amorphous In-Ga-Zn oxide (In:Ga:Zn = 1:3:2), O atom (bonded to 2 In, 1 Ga and 1 Zn at 1.81 to 2.31 Å), defect-free, quenched sample 3 | HSE06 on r2SCAN geometries (remark: such values missed their lab check; a learned potential made the glass; the sign means little, as η is near 1) | nuclear quadrupole coupling constant C_Q of ¹⁷O 3.27 MHz